DFT results

compound & symmetry & case & theory & result \\
\hline
MgTi$_{5}$N$_{6}$ & C2/m & - & SevenNet-0 (machine-learned potential) & B$_{0}$ 256 GPa \\
Au3F8 & P21/c & - & r2SCAN meta-GGA & N(E) within ~0.4 eV of E$_{F}$ 0.255 states/eV per atom \\
Sc$_{17}$TiC$_{12}$ & C2 & - & DFT (PBEsol) & a-axis lattice constant 9.817 angstrom; b 5.640 angstrom; c-axis lattice parameter 15.88 angstrom \\
Ca6NiAs2 & P-62m & neutral Ni-on-As antisite, 27-atom cell & MS-B86bl & N(E) within ~0.4 eV of E$_{F}$ 0.501 states/eV per atom \\